DFT results

crystal & case & method & shortest bond from adsorbate C to surface Rh [Å] & longest C-H bond length within the adsorbate [Å] & C-C bond length within the adsorbate [Å] \\
\hline
C$_{2}$H$_{5}$ on rhodium(111) with a Me-amd precoverage of 2.5 per nm² & 1.57 nm² cell, Me-amd: N,N'-dimethylacetamidinate & rev-vdW-DF2 & 2.11 & 1.12 & 1.52 \\